TiGaInScO6 in R3 (lattice parameters set to ScInGaCrO6 values) was studied in HSE06, where its magnetic moment equals 0.10 μB per atom.
Zn8NbMn3 in P3m1 (at a pressure of 10 GPa) was studied in r2SCAN, where its average volume per atom equals 13.4 A^3/atom.
Within SCAN, Co6Hf2B in Fm-3m ((001) in-plane biaxial strain of -1.5%) is found to have a near-Fermi-level density of states (DOS, window half-width ≈ 0.2 eV) of 0.259 states/eV per atom, a degree of spin polarisation around E_F of -84.00 % and a largest single-site spin moment (m_max) of 0.730 Bohr magnetons.
C12H24N2S2 in P-1 (at a pressure of 3 GPa) was studied in HISS, where its calculated lowest direct band-gap energy E_dir equals 3.298 eV and its hole effective mass m_h* harmonically averaged over directions equals 3.278 m0.
Within r2SCAN+D3(BJ), AsCl5 in C2/m (remark: doubtful) is found to have a hole effective mass m_h* harmonically averaged over directions of 1.684 m0.
Within r2SCAN, Al2W2O7 in C2/m (at 5 GPa) is found to have a near-Fermi-level density of states (DOS, window half-width ≈ 0.4 eV) of 0.210 states/eV per atom.
Within LDA, Xe in Fm-3m (at a pressure of 4.5 GPa) is found to have a calculated lowest direct band-gap energy E_dir of 6.053 eV. Measurements on Xe (solid, Fm-3m) at ambient pressure find a band gap of 9.3 eV (55 K).
Te2O2SeS in Pm ((001) in-plane biaxial strain of -1%) was studied in LDA, where its average electron effective mass equals 0.27 m0.